Calculated properties

| compound | system | theory | remark | log10 of the rate of passage through the TS in s⁻¹ per free site from the gas-phase reactant at 1 Torr and 25 °C | log10 of the rate of passage through the TS in s⁻¹ per free site from the gas-phase reactant at 1 Torr and 250 °C | log10 of the rate of passage through the TS in s⁻¹ per free site from the gas-phase reactant at 1 Torr and 600 °C | log base 10 of the per-second reaction rate constant of the adsorbed species at 25 °C | log base 10 of the per-second reaction rate constant of the adsorbed species at 250 °C | log base 10 of the per-second reaction rate constant of the adsorbed species at 600 °C |
|---|---|---|---|---|---|---|---|---|---|
| amorphous SiO2 with 1.4 free OH per nm² | etch step (*O)2Si(OH)2 + H2O(g) → (*O)Si(OH)3 + *OH (H2O breaking the Si-O back bond; once the site has reacted with 1 H2O), at the Si that starts bonded to O at 1.61, O at 1.62, O at 1.63 and O at 1.63 Å, whose 1.63 Å bond breaks, 1.45 nm² cell | transition-state theory on HSE06-D3(BJ)//r2SCAN+rVV10 with a CCSD(T) cluster correction | r2SCAN+rVV10 missed its lab check on barriers; a higher saddle may lie on the way; one patch of a glass that a learned potential made; one site of one small amorphous model; the surface is metastable, as it has a lower form | -15.4 | -8.2 | -4.3 | -13.1 | -2.3 | 3.4 |